First-principles data

GeSb2Se4, 2D slab by LDA (remark: doubtful) -> electron affinity 5.7 eV